First-principles data

At the HSE06 level, substitutional Mg on the Sn site in hexagonal Cu3 Sn1 (P6_3/mmc) (substitution level 1/6) shows a density of states within about 0.4 eV of the Fermi energy of 0.234 states/eV per atom. At the SCAN+rVV10 level, the (0001) surface of Ba4Au3 (R-3m) (9.1 Å film) shows an E_vac − EF of 2.31 eV. According to HSE06, tetragonal Ba1 In1 Sn1 Zn2 (100) (P4/nmm) (film thickness 7.0 Å) (remark: doubtful: it includes the strain energy of another functional's geometry) has a surface energy γ of 0.73 J m⁻². At the HSE06@PBE level, orthorhombic Al2 As1 Ga1 P2 (010) (Imm2) (film thickness 7.8 Å) shows an IP of 5.88 eV. At the r2SCAN level, the (001) surface of Sc2Se3 (Fddd) (22.8 Å film) shows a CBM depth below vacuum of 4.32 eV. At the rVV10 level, substitutional Te on the Sb site (site 2 of 3) in trigonal S1 Sb1 (P-3m1) (substitution level 1/18) shows a calculated energy separation between the highest filled and lowest empty states of 0.000 eV. According to PBEsol, the (10-10) surface of TiNb2Zn6 (P6/mmm) (18.9 Å film) has a density of states within about 0.2 eV of the Fermi energy of 0.735 states/eV per atom. At the PBEsol level, the (100) surface of CeCu2Si2 (I4/mmm) (4.0 Å film) shows a surface energy γ of 1.80 J m⁻².